First-principles data

amorphous InGaZnO4 of low density (4.75 g/cm³), O atom (bonded to 1 In, 1 Ga and 1 Zn; 3.53 Å from the defect) at interstitial H (charge -1; as a hydroxyl; nearest metals Zn at 2.6 Å, Zn at 2.6 Å, In at 2.7 Å, Ga at 2.8 Å and Ga at 3.1 Å) | r2SCAN (remark: such values missed their lab check; a learned potential made the glass; metals trap two of the electrons, and in HSE06 such forms are almost never as stable as charge +1; the sign means little, as η is near 1) | ¹⁷O C_Q: -4.66 MHz | quadrupolar asymmetry: 0.98
In-Zn-O in the amorphous phase (In:Zn at. ratio 2:1), O atom (bonded to 3 In at 2.09 to 2.13 Å), quenched sample no. 1, free of defects | r2SCAN (remark: such values missed their lab check; a learned potential made the glass) | ¹⁷O C_Q: 3.68 MHz | quadrupolar asymmetry: 0.18
amorphous multicomponent oxide with In, Ga and Zn cations in a mole ratio of 1:2:1, O atom (bonded to 1 In, 1 Ga and 1 Zn; 3.22 Å from the defect) at interstitial H (charge -1; as H on metal; nearest metals Ga at 1.6 Å, Ga at 2.4 Å, Ga at 2.7 Å, Ga at 2.8 Å and Zn at 3.4 Å) | LAK on r2SCAN geometries (remark: such values missed their lab check; a learned potential made the glass; usually not the lowest form at this charge) | ¹⁷O C_Q: 5.50 MHz
amorphous In-Ga-Zn oxide (In:Ga:Zn = 1:3:2), O atom (bonded to 2 In, 1 Ga and 1 Zn; 2.57 Å from the defect) at interstitial H (charge -1; as a hydroxyl; nearest metals Ga at 2.4 Å, Zn at 2.5 Å, Zn at 2.5 Å, Zn at 2.7 Å and Ga at 2.7 Å) | HSE06 on r2SCAN geometries (remark: such values missed their lab check; a learned potential made the glass; metals trap two of the electrons, and in HSE06 such forms are almost never as stable as charge +1; includes a lasting rearrangement of the glass) | ¹⁷O C_Q: -4.32 MHz
amorphous multicomponent oxide with In, Ga and Zn cations in a mole ratio of 3:1:1, O atom (bonded to 2 In and 1 Zn; 2.57 Å from the defect) at interstitial H (charge -1; as H on metal; nearest metals In at 1.8 Å, Zn at 1.9 Å, Ga at 2.7 Å, In at 2.9 Å and In at 3.3 Å) | LAK on r2SCAN geometries (remark: such values missed their lab check; a learned potential made the glass; usually not the lowest form at this charge) | ¹⁷O C_Q: 4.81 MHz
amorphous form of In2O3, O atom (bonded to 4 In at 2.15 to 2.42 Å), quenched sample no. 4, free of defects | r2SCAN with semicore states (remark: such values missed their lab check; a learned potential made the glass) | ¹⁷O C_Q: -2.24 MHz
Ga-Zn-O in the amorphous phase (Ga:Zn at. ratio 1:2), O atom (bonded to 1 Ga and 2 Zn; 3.32 Å from the defect) at an O vacancy holding one H (charge -1; as H on metal; the missing O was bonded to 4 Zn; nearest metals Zn at 1.6 Å, Zn at 1.8 Å, Zn at 1.9 Å, Zn at 2.1 Å and Zn at 2.9 Å) | LAK on r2SCAN geometries (remark: such values missed their lab check; a learned potential made the glass; it may ionize in a larger cell; metals trap two of the electrons, and in HSE06 such forms are almost never as stable as charge +1) | ¹⁷O C_Q: 5.14 MHz
In-Ga-O in the amorphous phase (In:Ga at. ratio 3:1), O atom (bonded to 4 Ga; 3.27 Å from the defect) at an O vacancy (charge +2; the missing O was bonded to 3 In and 1 Ga; nearest metals In at 2.2 Å, Ga at 2.3 Å, In at 2.3 Å, In at 2.8 Å and Ga at 3.1 Å) | r2SCAN (remark: such values missed their lab check; a learned potential made the glass) | ¹⁷O C_Q: -1.74 MHz | quadrupolar asymmetry: 0.35
amorphous multicomponent oxide with In, Ga and Zn cations in a mole ratio of 1:4:1, O atom (bonded to 4 Ga at 1.97 to 2.12 Å), quenched sample no. 2, free of defects | r2SCAN with semicore states (remark: such values missed their lab check; a learned potential made the glass) | ¹⁷O C_Q: 4.13 MHz
amorphous multicomponent oxide with In, Ga and Zn cations in a mole ratio of 1:3:6, O atom (bonded to 4 Zn; 2.98 Å from the defect) at an O vacancy (charge 0; the missing O was bonded to 1 In, 2 Ga and 1 Zn; nearest metals Ga at 1.7 Å, Ga at 1.7 Å, Zn at 1.8 Å, In at 2.7 Å and Ga at 3.2 Å) | LAK on r2SCAN geometries (remark: such values missed their lab check; a learned potential made the glass) | ¹⁷O C_Q: 1.75 MHz
amorphous In-Ga-Zn oxide (In:Ga:Zn = 3:1:2), O atom (bonded to 1 In, 2 Ga and 1 Zn; 2.99 Å from the defect) at interstitial H (charge -1; as a hydroxyl; nearest metals Zn at 2.3 Å, Zn at 2.5 Å, In at 2.6 Å, In at 2.6 Å and In at 2.9 Å) | LAK on r2SCAN geometries (remark: such values missed their lab check; a learned potential made the glass; it may ionize in a larger cell; metals trap two of the electrons, and in HSE06 such forms are almost never as stable as charge +1; the sign means little, as η is near 1) | ¹⁷O C_Q: -3.40 MHz
amorphous multicomponent oxide with In, Ga and Zn cations in a mole ratio of 4:2:3, O atom (bonded to 2 In and 1 Zn; 3.17 Å from the defect) at interstitial H (charge +1; as a hydroxyl; nearest metals Zn at 2.4 Å, In at 2.4 Å, In at 2.7 Å, In at 2.8 Å and In at 3.0 Å) | HSE06 on r2SCAN geometries (remark: such values missed their lab check; a learned potential made the glass) | ¹⁷O C_Q: -5.73 MHz